DFT results

[DFT-r2SCAN] Zr adatom on Al-terminated D023 Al3Zr(110), ideal bulk truncation, energetically most favorable termination (remark: not checked against measurements; its lowest form is Zr on Al's site plus Al adatom; a lower path may exist; uses lower magnetic states in which it wasn't relaxed): Vineyard attempt frequency (across [-110]) = 32 THz, magnitude of the saddle's imaginary frequency (across [-110]) = 2.7 THz